Task: estimate the rev-vdW-DF2 result for the band of the bend of OH bonded to Al (mixed with the motion of the slab's own bonds; the lower in wavenumber of 2 such; one mode per cell) at the reacting site before the step Al-O-H* + Hf(NMe2)4 → Al-O-Hf(NMe2)3* + HNMe2 (earlier: AlMe3 monomer binds at O-H and loses Me as CH4, then H2O replaces the grafted group's Me with OH, releasing CH4 (twice)) on (101) surface of α-cristobalite SiO₂ with 4.9 Q³ silanols/nm² (1.6 nm² surface cell) (remark: not checked against measurements; less sure, as it couples to atoms that were held).
Answer: surface-normal component of the infrared intensity per cell 0.7 km/mol